RPBE gives a (01-12)-oriented trigonal Nd4O5Se surface (P-3m1) (remark: on (01−12), C next to Nd, H to O) a dissociative chemisorption energy of CH4 with fragments on neighbouring sites at the RPBE level of 0.73 eV. RPBE gives a (0001)-oriented rhombohedral Mg2RhCu3 surface (R-3m) (remark: on the Mg side of (0001), C next to Mg and Rh, H to Rh) a dissociative chemisorption energy of CH4 with fragments on neighbouring sites at the RPBE level of 0.62 eV. RPBE predicts that a (01-12)-oriented trigonal SrO surface (P-3m1) (remark: on (01−12), C next to Sr, H to O) has a dissociative chemisorption energy of CH4 with fragments on neighbouring sites at the RPBE level of 0.21 eV. RPBE predicts that a (01-11)-oriented trigonal Ni2Ga2Ge surface (P-3m1) (remark: on (01−11), C next to Ni, H to Ga and Ni) has a dissociative chemisorption energy of CH4 with fragments on neighbouring sites at the RPBE level of 1.63 eV. RPBE gives a (101)-oriented orthorhombic YNiGe surface (Pnma) (remark: on (101), nearest to Ni) a dissociative chemisorption energy of CH4 with fragments on neighbouring sites at the RPBE level of -0.27 eV. RPBE gives a (0001)-oriented trigonal NiPt2Sn6 surface (P-3m1) (remark: on (0001), nearest to Pt and Sn) a dissociative chemisorption energy of CH4 with fragments on neighbouring sites at the RPBE level of 0.97 eV.